With PET-OMat corrected by r²SCAN, by classical dynamics, we obtain for BaErCuS3 (Cmcm, #63) (remark: an upper limit) a base-10 logarithm of the tracer self-diffusion coefficient of copper at 600 K with no defects introduced (value or upper bound) of -8.19 log₁₀ of cm²/s.

With PET-MAD corrected by r²SCAN, by classical dynamics, we obtain for TlCuSc2Se4 (R3m, #160) (element: Cu, temperature: 600, vacancies: 0) a base-10 logarithm of the tracer self-diffusion coefficient of copper at 600 K with no defects introduced (value or upper bound) of -5.62 log₁₀ of cm²/s, a log₁₀ of the MD-simulated 600 K Cu ionic conductivity σ (defect-free lattice, DFT-corrected machine-learning potential, may be an upper limit) of -1.22 S/cm and an Arrhenius barrier E_act for Cu diffusion in the ideal crystal, by MD with a DFT-corrected force field of 0.29 eV.

Calculations on K2Cu2Te5 (Cmcm, #63) with PET-MAD corrected by r²SCAN+rVV10, by classical dynamics (remark: an upper limit) yield a base-10 logarithm of the tracer self-diffusion coefficient of copper at 600 K with no defects introduced (value or upper bound) of -8.39 log₁₀ of cm²/s.

With PET-MAD corrected by r²SCAN, by classical dynamics, we obtain for KCuSc2S4 (R3m, #160) (element: Cu, temperature: 600, vacancies: 0) (remark: an upper limit) a base-10 logarithm of the tracer self-diffusion coefficient of copper at 600 K with no defects introduced (value or upper bound) of -6.14 log₁₀ of cm²/s and a log₁₀ of the MD-simulated 600 K Cu ionic conductivity σ (defect-free lattice, DFT-corrected machine-learning potential, may be an upper limit) of -1.74 S/cm.

With PET-MAD corrected by r²SCAN, by classical dynamics, we obtain for KCu4AsS4 (P2_1, #4) (remark: an upper limit) a base-10 logarithm of the tracer self-diffusion coefficient of copper at 600 K with no defects introduced (value or upper bound) of -8.51 log₁₀ of cm²/s and a log₁₀ of the MD-simulated 600 K Cu ionic conductivity σ (defect-free lattice, DFT-corrected machine-learning potential, may be an upper limit) of -3.52 S/cm.

Calculations on TlCu4Se3 (P4/mmm, #123) (element: Cu, temperature: 600, vacancies: 0) with PET-MAD corrected by r²SCAN, by classical dynamics yield a base-10 logarithm of the tracer self-diffusion coefficient of copper at 600 K with no defects introduced (value or upper bound) of -7.00 log₁₀ of cm²/s and an Arrhenius barrier E_act for Cu diffusion in the ideal crystal, by MD with a DFT-corrected force field of 0.59 eV.

With PET-MAD corrected by r²SCAN, by classical dynamics, we obtain for TlBi2CuS4 (P2/m, #10) (element: Cu, temperature: 600, vacancies: 0) a base-10 logarithm of the tracer self-diffusion coefficient of copper at 600 K with no defects introduced (value or upper bound) of -5.63 log₁₀ of cm²/s, a log₁₀ of the MD-simulated 600 K Cu ionic conductivity σ (defect-free lattice, DFT-corrected machine-learning potential, may be an upper limit) of -1.25 S/cm and an Arrhenius barrier E_act for Cu diffusion in the ideal crystal, by MD with a DFT-corrected force field of 0.28 eV.